Task: estimate the DFT (PBE) result for the (110) surface of NaPtInPb (space group F-43m) (7.3 Å film) (remark: doubtful: it includes the strain energy of another functional's geometry).
Answer: γ_surf 0.26 J/m^2

Task: estimate the SevenNet-0 (machine-learned potential) result for C40 tantalum disilicide (0001) (slab thickness = 11.0 Å).
Answer: γ_surf 1.57 J/m^2

Q: What does DFT (PBE) give for WCu₅ (101̄0) (space group P6₃22) (slab thickness = 7.7 Å) (remark: doubtful: it includes the strain energy of another functional's geometry)?
A: The γ_surf is 2.00 J/m^2.

In experiments on the (001) surface of MgO (Fm-3m), the surface energy is 1.2 J/m² ((001) face, extrapolated to 0 K).
Task: estimate the r2SCAN meta-GGA result for magnesium monoxide (001) (space group Fm3̄m) (slab thickness = 10.4 Å) (remark: doubtful: it includes the strain energy of another functional's geometry).
Answer: γ_surf 1.06 J/m^2

Experimentally, Ag (Fm-3m) has a mean surface energy of 1.14 J/m².
Q: What does PBE+D3 give for metallic silver (111) (space group Fm3̄m) (slab thickness = 21.1 Å) (remark: doubtful: it includes the strain energy of another functional's geometry)?
A: The γ_surf is 1.40 J/m^2.

Q: What does DFT (PBE) give for orthorhombic nickel monosilicide (001) (space group Pnma) (slab thickness = 5.5 Å) (remark: doubtful: it includes the strain energy of another functional's geometry)?
A: The γ_surf is 1.95 J/m^2.

Q: What does r2SCAN meta-GGA give for W₂Ni₃Si (101̄0) (space group P6₃/mmc) (slab thickness = 8.2 Å) (remark: doubtful: it includes the strain energy of another functional's geometry)?
A: The γ_surf is 3.15 J/m^2.

Q: What does RPBE give for Fe₂Pt₃Ni (001) (space group P2/m) (slab thickness = 6.6 Å) (remark: doubtful: it includes the strain energy of another functional's geometry)?
A: The γ_surf is 1.56 J/m^2.